First-principles data

crystal; system; method; remark; result
bare Ru(0001); "triisobutylaluminium adsorbed on a full inhibitor layer of aniline (bound by aniline → C6H6N* + ½ H2; 1.9 per nm²), 1.57 nm² cell"; transition-state theory on rev-vdW-DF2//r2SCAN+rVV10; "not checked against measurements; with estimated vibrations"; "Arrhenius activation energy of molecular desorption (250 °C) 1.80 eV; log10 of the rate constant of molecular desorption in s⁻¹ (150 °C) -1.9; log10 of the rate constant of molecular desorption in s⁻¹ (250 °C) 2.2; log10 of the rate constant of molecular desorption in s⁻¹ (350 °C) 5.0"
clean Mo(110) surface; "MoCl5 adsorbed on a full inhibitor layer of 1-hexene (bound by BuCHCH2 → BuCHCH2*; 3.3 per nm²), less one molecule per cell,, A = 1.54 nm² per cell"; transition-state theory on optB88-vdW//r2SCAN+rVV10; "not checked against measurements; the inhibitors move aside, over an unknown barrier; with estimated vibrations"; "Arrhenius activation energy of molecular desorption (400 °C) 5.86 eV; log10 of the rate constant of molecular desorption in s⁻¹ (250 °C) -38.5; log10 of the rate constant of molecular desorption in s⁻¹ (400 °C) -25.8; log10 of the rate constant of molecular desorption in s⁻¹ (550 °C) -17.9"
amorphous MoO₃ surface bearing 4.1 OH groups per square nanometer, a model of the native oxide on Mo metal; "bis(ethylcyclopentadienyl)ruthenium adsorbed on a full inhibitor layer of ethanol (bound by EtOH + OH* → C2H5O* + H2O; 3.4 per nm²), less one molecule per cell,, A = 1.46 nm² per cell"; transition-state theory on r2SCAN+rVV10; "not checked against measurements; one patch of a glass that a learned potential made; the adsorbed precursor is ionized, so this holds only at about one per cell; with estimated vibrations"; "Arrhenius activation energy of molecular desorption (250 °C) 1.13 eV; log10 of the prefactor of molecular desorption in s⁻¹ (250 °C) 18.2; log10 of the rate constant of molecular desorption in s⁻¹ (150 °C) 4.8; log10 of the rate constant of molecular desorption in s⁻¹ (250 °C) 7.4; log10 of the rate constant of molecular desorption in s⁻¹ (350 °C) 9.1"
TiN (100), bare; "bis(acetylacetonato)dicarbonylruthenium adsorbed on a full inhibitor layer of bis(dimethylamino)dimethylsilane (bound by SiMe2(NMe2)2 → SiC4H12N* + C2H6N*; 1.1 per nm²), A = 1.78 nm² per cell"; transition-state theory on r2SCAN+rVV10; "not checked against measurements; with estimated vibrations"; "Arrhenius activation energy of molecular desorption (250 °C) 1.17 eV; log10 of the prefactor of molecular desorption in s⁻¹ (250 °C) 22.1; log10 of the rate constant of molecular desorption in s⁻¹ (150 °C) 8.1; log10 of the rate constant of molecular desorption in s⁻¹ (250 °C) 10.8; log10 of the rate constant of molecular desorption in s⁻¹ (350 °C) 12.6"